Compound & Space group & System & Method & Remark & Result \\
\hline
tetragonal RbO$_8$ & P4/mmm, #123 & neutral interstitial Li atom (Li$_\text{i}$), periodic cell with 36 atoms & TM & - & density of states within about 0.4 eV of the Fermi level 0.469 states/eV per atom \\
hexagonal RuNi$_2$Cu & P-6m2, #187 & - & PBEsol & - & density of states within about 0.4 eV of the Fermi level 1.211 states/eV per atom \\
hexagonal Ru$_3$Rh & P-6m2, #187 & Co on the Rh site (Co$_\text{Rh}$) (site 2 of 2), 16.7% Co-doped & r2SCAN+rVV10 & - & density of states within about 0.4 eV of the Fermi level 0.918 states/eV per atom; spin polarisation near the Fermi level 0.35 %; largest spin moment on one atom 1.756 μB \\
alpha-elemental tin & - & substitutional Co (Co$_\text{Sn}$), sublattice concentration 1/32 & AM05 & doubtful & density of states within about 0.4 eV of the Fermi level 0.283 states/eV per atom; spin polarisation near the Fermi level -1.34 %; net spin moment of the cell 1.67 μB \\
triclinic Fe$_9$O$_{10}$ & P-1, #2 & neutral vacant O site (Va$_\text{O}$) (site 4 of 5), periodic cell with 38 atoms & LDA & not the ground state & density of states within about 0.4 eV of the Fermi level 0.769 states/eV per atom; spin polarisation near the Fermi level -43.60 %; net spin moment of the cell 70.89 μB; largest spin moment on one atom 3.685 μB \\
Sr2Au3Ga6 & P31m & neutral Sr vacancy, 33-atom cell & LDA & - & density of states within about 0.4 eV of the Fermi level 0.413 states/eV per atom \\
hexagonal Mg$_2$Cu$_3$Ga & P6$_3$/mmc, #194 & Li on the Ga site (Li$_\text{Ga}$), sublattice concentration 1/6 & HSE06 & - & density of states within about 0.4 eV of the Fermi level 0.245 states/eV per atom \\
TaIr & Pmma & V substituting for Ir (site 1 of 2), 1 in 12 & HSE06 & - & density of states within about 0.4 eV of the Fermi level 0.600 states/eV per atom \\
Y8CTe3S3 & R-3m & neutral Te vacancy, 30-atom cell & optPBE-vdW & - & density of states within about 0.4 eV of the Fermi level 0.506 states/eV per atom \\
trigonal Y$_3$AsTe$_2$ & P-3m1, #164 & neutral vacant As site (Va$_\text{As}$), periodic cell with 54 atoms & WC & - & density of states within about 0.4 eV of the Fermi level 0.499 states/eV per atom \\
rhombohedral Co$_3$Cu$_4$ & R-3m, #166 & Ni on the Cu site (Ni$_\text{Cu}$) (next to 6 Co and 6 Cu), 25% Ni-doped & WC & - & density of states within about 0.4 eV of the Fermi level 0.957 states/eV per atom; spin polarisation near the Fermi level -63.15 %; net spin moment of the cell 5.456 μB; largest spin moment on one atom 1.631 μB \\
trigonal Hf$_3$S$_4$Te$_2$ & P3m1, #156 & - & r2SCAN & - & density of states within about 0.4 eV of the Fermi level 0.191 states/eV per atom \\
triclinic PdNi$_2$Ge$_2$ & P1, #1 & - & r2SCAN+SOC & - & density of states within about 0.4 eV of the Fermi level 0.410 states/eV per atom \\
monoclinic Au$_3$Ag$_2$In$_3$ & C2/m, #12 & neutral interstitial Ag (Ag$_\text{i}$), periodic cell with 24 atoms & r2SCAN & - & density of states within about 0.4 eV of the Fermi level 0.278 states/eV per atom \\
TiPdGe & P-62m & - & v2-sregTM & - & density of states within about 0.4 eV of the Fermi level 0.622 states/eV per atom \\
hexagonal HfZrCS & P-6m2, #187 & F on the S site (F$_\text{S}$) (next to 6 Hf), sublattice concentration 1/8 & HSE06 & - & density of states within about 0.4 eV of the Fermi level 0.235 states/eV per atom \\